Calculated properties

- YNiO3 [Pnma]: r2SCAN+U D(EF) 0.12 per eV per atom
- tetragonal Ni12CuSb3 [P4/mmm]: r2SCAN meta-GGA D(EF) 0.40 per eV per atom
- monoclinic ordered Mg7Hf0.5Zr0.5 [Pm]: r2SCAN meta-GGA D(EF) 0.49 per eV per atom
- Y2Mg3Pt4 [P21/c]: r2SCAN meta-GGA D(EF) 0.37 per eV per atom
- AgGe2TeSe2 [Cmc21]: r2SCAN+rVV10 D(EF) 0.40 per eV per atom
- YCuZn [P-62m]: r2SCAN meta-GGA D(EF) 0.60 per eV per atom
- monoclinic Ti4V3Mo4 [C2/m]: r2SCAN meta-GGA D(EF) 0.93 per eV per atom
- orthorhombic Zr7Co2Pd2 [Imm2]: r2SCAN meta-GGA D(EF) 0.90 per eV per atom